Calculated properties

## triclinic KSr₃Sn₁₁ReO₁₆ in P1
r2SCAN results
ρ: 5.68 g cm⁻³
E_coh: 4.64 eV atom⁻¹

## monoclinic Sc₄O in P2/m, (001) slab
r2SCAN results
surface energy per unit area: 1.28 J/m2

## monoclinic CsRuS₂ in C2/c, (130) slab
r2SCAN results
surface energy per unit area: 0.22 J/m2

## La3PbC in Pm-3m
r2SCAN+rVV10 results
shear modulus: 44 GPa
Young's modulus: 107 GPa

## trigonal MnSn₂I₆ in P3̄1m
r2SCAN+U+rVV10 results
bulk elastic modulus: 16 GPa

## two-layer pseudowollastonite (calcium metasilicate) in C2/c
the study of doping limits (r2SCAN, against HSE06's band edges) results
n-type Fermi-level pinning position below the conduction band edge: 0.89 eV
p-type pinning energy relative to the VBM: 1.15 eV

## orthorhombic barium metavanadate in C222
HSE06 results
calculated smallest direct gap: 4.40 eV

## cubic Ag₃GeTe₄ in Pm3̄m
r2SCAN+rVV10 results
shear modulus: 26 GPa
Young's modulus: 70 GPa

## SrAg2Bi2 in P4/nmm, (112) surface
r2SCAN results
r²SCAN adsorption energy of O: 0.453 eV
OOH adsorption energy using the regularized-restored SCAN (r²SCAN) functional: 2.57 eV
r²SCAN adsorption energy difference ΔE_O − ΔE_OOH: -2.12 eV

## ZrRh3Ge2 in P63/mmc, (10-14) surface
r2SCAN results
E_vac − E_F: 4.39 eV

## monoclinic CaZn₁₅Si₁₆As₁₆P₁₆ in C2
r2SCANh results
calculated band gap including spin-orbit coupling: 1.90 eV
ρ: 4.03 g cm⁻³
energy above the lowest-energy combination of other phases: 34 meV/atom

## La2C2Se in C2/c
HSE06 results
calculated bandgap: 0.00 eV